Computed values

Calculations on hexagonal TiNb3C2N2 (space group P-6m2) with PET-OMat-S (machine-learned potential) yield a single-crystal elastic constant C44 of 68.40 GPa.
Calculations on hexagonal Mg4AsBr5 (space group P-62m) with PET-OMAD-S+D3(BJ) (machine-learned potential) yield a single-crystal elastic constant C44 of 15.75 GPa, an ω_max(Γ) of the simulation cell of 319.2 cm^-1 and a νH of 0.388.
With LDA, we obtain for chalcopyrite cadmium germanium diarsenide a single-crystal elastic constant C44 of 41.56 GPa, a νH of 0.291, a polycrystalline longitudinal elastic wave velocity vl of 4.323 km s⁻¹, an aggregate shear-wave velocity VS of 2.345 km s⁻¹ and a Debye temperature from elastic wave velocities of 268.9 K. Measurements on it find a C44 of 43.2 GPa (single crystal), a Poisson's ratio of 0.32, a longitudinal speed of sound of 3.78 km/s and a Debye temperature of 253 K (single crystal).
With MACE-MPA-0+D3(BJ) (machine-learned potential), we obtain for HfZr3P4I4 (space group P3m1) a single-crystal elastic constant C44 of 5.16 GPa, an ω_max(Γ) of the simulation cell of 299.7 cm^-1, a ΔE_mix vs. P3m1 ZrPI and P3m1 HfPI of -4.199 meV per atom and a νH of 0.249.